At the HSE06 level, Rb2TeBr2Cl2I2 (space group C2/m) shows an orientationally averaged effective hole mass (harmonic average) of 1.263 m_e and a mixing energy relative to Rb$_2$TeBr$_4$I$_2$ and Rb$_2$TeCl$_4$I$_2$ in the I4/m structure of 0.521 meV/atom.
According to r2SCAN, ZnSc$_6$Se$_5$ (space group C2/m) has a shortest nearest-neighbor distance of 2.633 angstrom.
According to optB88-vdW, a sheet of ε-InSe (space group P-6m2) (2 layers) has an orientationally averaged effective hole mass (harmonic average) of 2.353 m_e.
According to PBEsol, the neutral Ag vacancy (10-fold site) in Ag$_5$Ge$_2$O$_6$ (space group P$\bar{3}$1m) (39-atom cell) has a DOS near E$_F$ (about ±0.4 eV) of 0.126 states/eV per atom.
At the rev-vdW-DF2 level, a neutral Pd vacancy (site 2 of 2) in TiPd3 (space group I4/mmm) (32-atom cell) shows a DOS near E$_F$ (about ±0.4 eV) of 0.657 states/eV per atom.
At the r2SCAN level, a S-on-P substitution in CdGePAs (space group Cc) (1 in 8) shows a substitution energy E$_{sub}$ of 0.23 eV.
According to TM, a (100)-oriented surface of NiIr (space group I4$_1$/amd) (7.3 Å film) has a DOS near E$_F$ (about ±0.2 eV) of 1.482 states/eV per atom.
According to HSE06, Zr substituting for Ac in AcIrH6 (space group R-3m) (1 in 4) has a calculated largest energy gap near the Fermi level of 1.848 eV, a calculated E$_{LUMO}$ − E$_{HOMO}$ of 0.000 eV, a net spin magnetization integrated over the cell of 1 μB and a largest on-site spin moment of 0.631 μB.
At the PBEsol level, a (100)-oriented surface of Ag$_3$Au$_2$Pd$_2$ (space group C2/m) (8.8 Å film) shows a DOS near E$_F$ (about ±0.2 eV) of 0.309 states/eV per atom.
At the HSEsol level, a neutral Co-on-Ni antisite defect in Ga$_6$Ni$_2$Co (space group P$\bar{3}$m1) (36-atom cell) shows a DOS near E$_F$ (about ±0.4 eV) of 0.365 states/eV per atom.
Measurements on ZrO2 (monoclinic, P21/c) find a mean surface energy of 1.9 J/m² (surface enthalpy, derived from experimental data). According to PBEsol, a (110)-oriented surface of ZrO$_2$ (space group Pca2$_1$) (7.3 Å film) has a specific surface energy of 1.47 J/m2.
At the SOGGA level, a Ti-on-Ta substitution in ZnNiRhTa (space group I$\bar{4}$m2) (1 in 8) (remark: doubtful: the average over energy may be far from the value at the Fermi level itself, and can even change the other way) shows a DOS near E$_F$ (about ±0.4 eV) of 0.465 states/eV per atom.
According to PBEsol, a neutral Rh vacancy (site 4 of 4) in Rh7In3 (space group P-1) (30-atom cell) has a DOS near E$_F$ (about ±0.4 eV) of 1.126 states/eV per atom.
According to r2SCAN, a Sc-on-Sn substitution in Cu3Au-type SnPt$_3$ (1 in 8) has an a-axis length of 4.024 angstrom, a mean distance between the dopant and its 12 nearest neighbours of 2.821 angstrom and a volume change per atom of -0.410 %.
At the r2SCAN+rVV10 level, the neutral Mn vacancy in Mn$_2$MgCl$_6$ (space group C2/m) (36-atom cell, from the pure elements) (remark: not the ground state) shows a formation energy E$_f$ of 4.42 eV.
At the PBEsol level, Zr$_2$ThO$_6$ (space group C2/m) shows an isotropic shear modulus μ (Hill approximation) of 56.33 GPa, a polycrystalline Young's modulus (Hill) of 149.1 GPa, an ω$_{max}$(Γ) of the simulation cell of 710.9 cm^-1, a Voigt-Reuss-Hill Poisson ratio ν$_{VRH}$ of 0.323, a polycrystalline P-wave velocity of 5.753 km s⁻¹ and an isotropic aggregate V$_S$ of 2.939 km s⁻¹.
At the rVV10 level, TaHf$_2$S$_5$Te (space group P3m1) shows a DOS near E$_F$ (about ±0.4 eV) of 0.365 states/eV per atom.
According to r2SCAN+rVV10, a Pb-on-K substitution in LaKSiS$_4$ (space group P2$_1$) (1 in 4) has a net spin magnetization integrated over the cell of 1 μB and a largest on-site spin moment of 0.243 μB.
At the LDA level, a free-standing 2D crystal of N$_2$S$_3$Cl$_2$ (space group P2$_1$) (2 layers) (remark: doubtful) shows an E$_{vac}$ − E$_{VBM}$ of 5.94 eV.
At the rSCAN level, a free-standing 2D crystal of Sn$_3$S$_4$Se$_2$ shows an E$_{vac}$ − E$_{VBM}$ of 6.58 eV.
At the PBEsol level, Cu10In5B5As2S18 (space group P1) (close pair) shows a calculated largest energy gap near the Fermi level of 0.897 eV and a calculated E$_{LUMO}$ − E$_{HOMO}$ of 0.000 eV.
According to SG4, GaNa$_3$H$_6$ (space group Fm$\bar{3}$m) (remark: doubtful) has a static dielectric constant ε$_0$ of 27.4.
According to PBEsol, V$_2$Zn$_3$MgO$_8$ (space group R$\bar{3}$m) has a volume per atom of 10.5 Å^3/atom.
At the r2SCAN+SOC level, Si substituting for As in In2AlAs2Sb (space group I-4m2) (1 in 10) (remark: doubtful) shows a substitution energy E$_{sub}$ of 1.68 eV.
At the HSE06+D3(BJ) level, the neutral Se vacancy (site 3 of 3) in ordered ZrSe$_{1.5}$Te$_{0.5}$ (space group C2/m) (36-atom cell, from the pure elements) (remark: doubtful: it includes the strain energy of another functional's geometry) shows a formation energy E$_f$ of 3.77 eV.
According to HSEsol, the (110) surface of MnFePtNi3 (space group P4mm) (3.7 Å film) has a calculated energy band gap of 0.00 eV.
According to PET-OMat-S (machine-learned potential), a Pb-on-Ti substitution in Ni$_4$Ti$_3$ (space group R$\bar{3}$) (1 in 12) (remark: doubtful: the cells may differ in a second way, such as a distortion that only some of them made, so their differences needn't come from the stated change) has a substitution energy E$_{sub}$ of 1.43 eV.
According to PBEsol, Al$_4$Ga$_4$N$_7$As (space group Cm) has a DOS near E$_F$ (about ±0.4 eV) of 0.044 states/eV per atom.
According to N12, Sn$_3$NiIr$_7$Ge (space group Cm) has a DOS near E$_F$ (about ±0.4 eV) of 0.629 states/eV per atom.
According to r2SCAN, a Zn-on-As substitution in NiPt$_5$As (space group Pmmm) (1 in 4) (remark: doubtful: the run may have ended in a false, metastable or unconverged electronic or spin state) has a substitution energy E$_{sub}$ of -0.06 eV.
According to HSE06, the neutral Ni vacancy in Ni$_4$TaP$_2$ (space group P4$_2$/mnm) (28-atom cell) has a DOS near E$_F$ (about ±0.4 eV) of 0.422 states/eV per atom.
According to HISS, the (110) surface of Tl2Cu2GeTe4 (space group Fmm2) (8.3 Å film) has a calculated min. direct gap of 1.758 eV.